First-principles data

When V2WRu in Fm-3m (at 3 GPa) is calculated with DFT (PBEsol), the atomic volume is 13 Å³ per atom.
We ran MS-PBEl on TiCu3Ga4 in P4/mmm and found that its atomic volume is 14 Å³ per atom.